{"compound": "H2Ca2O3", "space_group": "P-3m1, trigonal", "method": "r²SCAN+rVV10", "calculated minimum direct energy gap [eV]": 4.539}